Crystal, Space group, Case, Method, Surface energy [J/m2]
ordered Rb0.5K0.5Au, "Amm2, no. 38", "(110) face, 10.0 Å slab", r²SCAN, 0.22